{"formula": "Sr2ZrSnO6", "sg": "C2/m", "case": "under biaxial strain of +1.5% in the (001) plane", "xc": "DFT (PBE)", "maximum distance from Sn to its first-shell neighbors [angstrom]": 2.102, "lattice strain Δd/d0 of the (001) planes [%]": -1.076}